Computed values

According to r2SCAN+rVV10, Hf on the Mo site (HfMo) in Nb2TiMoC4 (space group I-4m2) (1 out of 4) has a density of electronic states g(E) within roughly 0.4 eV on either side of the Fermi level of 0.364 states/eV per atom. At the GGA-PBEsol level, a neutral Ba-site vacancy (VBa) (next to 4 Ba and 4 Ca) in Ba3Ca (space group Fm-3m) (periodic cell with 32 atoms) shows a density of electronic states g(E) within roughly 0.4 eV on either side of the Fermi level of 1.629 states/eV per atom. According to r2SCAN+rVV10, P on the Sb site (PSb) in Ni9Zn2Sb (space group P4/mmm) (1 out of 4) has a density of electronic states g(E) within roughly 0.4 eV on either side of the Fermi level of 0.742 states/eV per atom, a spin polarization near the Fermi level of -46.19 %, a net magnetic moment of the simulation cell (spin only) of 11.95 Bohr magnetons and a maximum site-projected spin moment of 0.531 Bohr magnetons. According to HSE, Pb on the As site (PbAs) (site 4 of 4) in Zr7As4 (space group P-1) (1 out of 16) has a density of electronic states g(E) within roughly 0.4 eV on either side of the Fermi level of 0.499 states/eV per atom.